First-principles data

ruthenium metal (P6$_{3}$/mmc), periodically ordered alloy containing 1 Li_Ru per 16 Ru lattice sites, neutral Ru$_{15}$Li supercell, space group P$\bar{6}$m2, uniaxial tension along [0001], all other stress components relaxed by RPBE (remark: not checked against measurements; earlier instabilities weren't tested; the pure host has one before its peak) -> theoretical tensile strength, taken at the first true-stress peak 28.0 GPa, engineering strain corresponding to the ideal tensile strength 15 %, relative change in ideal tensile strength (ITS) compared with the undoped material -29.6 %
pentatungsten trisilicide (I4/mcm), W$_{5}$Si$_{3}$-type phase, stretched in the [110] direction under uniaxial stress conditions by r²SCAN (remark: this method missed its lab check; in r2SCAN an instability sets in before the peak) -> theoretical tensile strength, taken at the first true-stress peak 28.3 GPa, normalised ideal strength σ$_{id}$/E 0.067
nickel (Fm$\bar{3}$m), under uniaxial tension along [211], all other stress components relaxed by r²SCAN (remark: the same calculation in PBEsol missed its lab check; in PBEsol an instability sets in before the peak) -> theoretical tensile strength, taken at the first true-stress peak 27.2 GPa
RuO2 (P42/mnm), rutile-type structure, in tension along [100], other stresses relaxed by GGA-PBEsol (remark: the same calculation in r2SCAN missed its lab check; in r2SCAN an instability sets in before the peak) -> theoretical tensile strength, taken at the first true-stress peak 46.6 GPa
perfect crystal of fcc Cu, uniaxially strained normal to (11$\bar{1}$) at 0 K, clamped laterally, no shear deformation, smallest cell, slip suppressed by construction by r²SCAN (remark: not checked against measurements) -> ideal tensile strength σ$_{max}$ (peak normal stress) 24.8 GPa
SiC (F-43m), under a constant hydrostatic pressure of 4 GPa, in tension along [100], other stresses relaxed, stress and strain counted from the hydrostatic state by GGA-PBEsol (remark: not checked against measurements) -> theoretical tensile strength, taken at the first true-stress peak 97.9 GPa, engineering strain corresponding to the ideal tensile strength 32.5 %
molybdenum (Im$\bar{3}$m), periodically ordered alloy containing 1 Te_Mo per 16 Mo lattice sites, Mo$_{15}$Te cell in Pm-3m, no net charge, uniaxial-stress tension in [100], other stress components zero by RPBE (remark: not checked against measurements; earlier instabilities weren't tested) -> theoretical tensile strength, taken at the first true-stress peak 20.1 GPa, engineering strain corresponding to the ideal tensile strength 12.5 %, relative change in ideal tensile strength (ITS) compared with the undoped material -26.7 %
beryllium selenide (F$\bar{4}$3m), under uniaxial tension along [111], all other stress components relaxed by r²SCAN (remark: this method missed its lab check) -> theoretical tensile strength, taken at the first true-stress peak 12.7 GPa, normalised ideal strength σ$_{id}$/E 0.078